Simulation summary

Within r2SCAN meta-GGA, an O atom (bonded to 1 Ga and 3 Zn; 2.89 Å from the defect) at an O vacancy holding two H (charge +2; as one H on metal and a hydroxyl; the missing O was bonded to 3 Zn; nearest metals Zn at 1.8 Å, Zn at 2.2 Å, Zn at 2.5 Å, Zn at 3.2 Å and In at 3.7 Å) in InGaZnO<sub>4</sub> quenched into the amorphous state at 270 K ps⁻¹ (remark: such values missed their lab check; a learned potential made the glass; the sign means little, as η is near 1) is found to have a C_Q(¹⁷O) of -3.56 MHz and an asymmetry η<sub>Q</sub> of the quadrupole coupling tensor of 0.99. The reaction BuSH → SBu* + H* (by S-H scission, opening one of the surface's Si-O bonds; BuSH = butanethiol) on Cl-terminated α-cristobalite SiO<sub>2</sub>(101) (4.9 Cl/nm²) (in-plane cell area 1.63 nm², pressure of the gas 10 Pa) was studied in transition-state theory on rev-vdW-DF2//r²SCAN+rVV10 (remark: this method missed its lab check on sticking probabilities; a lower path may exist; the product can fall back, so it assumes a further step that takes 1 s; with estimated vibrations), where its log10 of the net rate per site in s⁻¹ at 150 °C, ignoring competing reactions equals -26.7, its log10 of the net rate per site in s⁻¹ at 250 °C, ignoring competing reactions equals -24.4, its log10 of the net rate per site in s⁻¹ at 350 °C, ignoring competing reactions equals -22.7 and its log10 of the net rate per site in s⁻¹ at 450 °C, ignoring competing reactions equals -21.6.